Formula, Case, Method, Remark, Segregation energy from the same sort of site in bulk NiAl (negative if bound) (most stable site) [eV]
"Σ3 (111) symmetric tilt grain boundary about the [1-10] axis in CsCl-type NiAl, with Ni substituting for Al", 1.76 solute atoms per nm², DFT-PBEsol, not checked against measurements, -0.06